Calculated properties

compound, symmetry, system, theory, remark, calculated smallest direct gap [eV], expt.
InAl3BN5, No. 8, -, v2-sregTM, -, 2.405, -
ordered GaP0.8Sb0.2, No. 160, -, r²SCAN, -, 0.212, -
SrAg2Te2, No. 164, -, HSE06, -, 1.716, -
ordered CsCaAs0.25P0.25Sb0.5, No. 39, -, r²SCAN, -, 2.123, -
SO2, Aea2, at 2 GPa, GLLB-SC, -, 5.016, -
Kr, No. 225, -, HISS, -, 9.284, "Kr (solid, Fm-3m): band gap = 11.61 eV"
In3GaAl3P7, R3m, -, SCAN, -, 1.417, -
CdGa4Sb4Se, No. 160, "(0001) plane strained biaxially by +1.6%, remaining dimensions unchanged", GW (G0W0@r2SCAN), -, 0.788, -
Sr2ZnF6, No. 139, -, r²SCAN, doubtful: two programs disagree under PBEsol, 6.522, -
rhombohedral BaBiO3, -, under +1.2% shear between [0001] and [11-20], SG4, "doubtful: the cells may differ in a second way, such as a distortion that only some of them made, so their differences needn't come from the stated change", 1.255, -
C24H16S2, No. 14, under an applied pressure of 0.5 GPa, DD-r2SCANH, -, 3.313, -
In2Ga2GeO8, No. 12, "(001) plane strained biaxially by -3%, remaining dimensions unchanged", HSE06@PBE, -, 3.914, -